compound & symmetry & method & formation energy [eV/atom] \\
\hline
Bi2Sb2SeTe5 & #160 & PBE+D3(BJ) & -0.21 \\
NbTaTi2Si4 & #25 & DFT (PBEsol) & -0.49 \\